Calculated properties

Task: estimate the LDA result for MoPt8 (I4/mmm).
Answer: density of states within about 0.2 eV of the Fermi level 0.998 states/eV per atom

Task: estimate the PBEsol result for AuMg2Rh (P4/mmm).
Answer: density of states within about 0.2 eV of the Fermi level 0.293 states/eV per atom, mean Fermi velocity 6.469 10⁵ m/s, shear modulus (Hill average) 48.44 GPa, Young's modulus (Hill average) 126.9 GPa, elastic constant C11 141.0 GPa and elastic constant C12 104.7 GPa

Task: estimate the optB88-vdW result for the (001) surface of TiTaB3 (Cmcm) (9.2 Å film).
Answer: density of states within about 0.2 eV of the Fermi level 0.345 states/eV per atom

Q: What does r²SCAN give for Ag4Pt7(001) (C2/m) (13.4 Å film)?
A: The density of states within about 0.2 eV of the Fermi level is 0.795 states/eV per atom.

Q: What does HISS give for Mo3NbTi2(010) (Amm2) (8.7 Å film)?
A: The density of states within about 0.2 eV of the Fermi level is 0.885 states/eV per atom.

Task: estimate the rev-vdW-DF2 result for an isolated sheet of 2H-NbTe2 (3 layers).
Answer: density of states within about 0.2 eV of the Fermi level 1.011 states/eV per atom

Task: estimate the N12 result for F6RaW(11-20) (R-3m) (11.4 Å film).
Answer: density of states within about 0.2 eV of the Fermi level 1.689 states/eV per atom

Q: What does HSE06 give for AlLuPd (P-62m) (remark: doubtful)?
A: The density of states within about 0.2 eV of the Fermi level is 0.493 states/eV per atom.

Task: estimate the BLYP result for AgSi2SrZn (I-4m2).
Answer: density of states within about 0.2 eV of the Fermi level 0.240 states/eV per atom

Q: What does r²SCAN give for a (110) thin film of AlOs (about 11 Å thick, with Ru for the outermost Os)?
A: The density of states within about 0.2 eV of the Fermi level is 0.842 states/eV per atom.

Q: What does r²SCAN give for AuCu3-type In3Yb(111) (5.3 Å film) (remark: doubtful)?
A: The density of states within about 0.2 eV of the Fermi level is 0.732 states/eV per atom.

Q: What does PBEsol give for MoSi4Ti3(110) (Cmc21) (11.7 Å film)?
A: The density of states within about 0.2 eV of the Fermi level is 0.677 states/eV per atom.

Q: What does optB86b-vdW give for FeNbNi2(100) (I4/mmm) (9.0 Å film)?
A: The density of states within about 0.2 eV of the Fermi level is 0.984 states/eV per atom, the spin polarisation near the Fermi level is -29.52 % and the largest spin moment on one atom is 2.672 μB.

Task: estimate the LDA result for the (100) surface of MgLaAgSi2 (I-4m2) (6.4 Å film) (remark: doubtful).
Answer: density of states within about 0.2 eV of the Fermi level 0.621 states/eV per atom

Q: What does HSE12s+SOC give for Y3Ag2Si4 (C2/m)?
A: The density of states within about 0.2 eV of the Fermi level is 0.273 states/eV per atom.

Q: What does r2SCAN+D3(BJ)-ATM give for AlV5(100) (Cmmm) (8.6 Å film)?
A: The density of states within about 0.2 eV of the Fermi level is 1.167 states/eV per atom.

Task: estimate the r²SCAN result for Ag2Ba2Ca3(110) (C2/m) (12.6 Å film).
Answer: density of states within about 0.2 eV of the Fermi level 0.957 states/eV per atom

Q: What does vdW-DF-cx give for a (0001) thin film of HfSi2 (about 11 Å thick, with Nb for the outermost Hf)?
A: The density of states within about 0.2 eV of the Fermi level is 0.638 states/eV per atom.

Task: estimate the PBEsol result for EuRhSi3 (I4mm).
Answer: density of states within about 0.2 eV of the Fermi level 0.881 states/eV per atom, spin polarisation near the Fermi level 67.58 % and largest spin moment on one atom 6.613 μB

Q: What does LDA give for AuMg8Rh2(001) (C2/m) (6.2 Å film)?
A: The density of states within about 0.2 eV of the Fermi level is 0.431 states/eV per atom.

Q: What does PBEsol give for AuSbSn4(001) (C2/c) (11.8 Å film)?
A: The density of states within about 0.2 eV of the Fermi level is 0.477 states/eV per atom.

Q: What does HISS give for Au2InNi(100) (I4/mmm) (4.0 Å film)?
A: The density of states within about 0.2 eV of the Fermi level is 0.416 states/eV per atom.

Q: What does HSE06 give for FeRhTi4(110) (P4/mmm) (8.5 Å film)?
A: The density of states within about 0.2 eV of the Fermi level is 0.649 states/eV per atom.

Task: estimate the r²SCAN result for Co9Ta2W(0001) (P-3m1) (12.4 Å film).
Answer: density of states within about 0.2 eV of the Fermi level 1.022 states/eV per atom